[r2SCAN+rVV10] (101) surface of α-cristobalite SiO2 with a single-silanol density of 4.9 nm⁻², C atom (in a molecule with no bond to the surface; bonded to H, 2 C and Hf; one of 10 alike) of intact adsorbed HfCp2Cl2, adsorption density 0.61 nm⁻²: r(C-H) = 1.08 Å, shortest C–C bond length = 1.41 Å, largest bond length d(C–C) = 1.42 Å, r(C-Hf) = 2.49 Å, height above the topmost non-hydrogen atom of the adsorbate-free surface = 4.8 Å
[r2SCAN+rVV10] fluorinated (-111) face of monoclinic-phase HfO2 carrying 18.3 fluorine atoms per square nanometer, C atom (bonded to 3 H and Si; one of 3 alike) of intact adsorbed SiMe3(OMe), adsorption density 0.76 nm⁻² (remark: the surface is metastable, as it has a lower form; a bond of the surface opens): r(C-H) = 1.09 Å, r(C-Si) = 1.85 Å, height above the topmost non-hydrogen atom of the adsorbate-free surface = 2.2 Å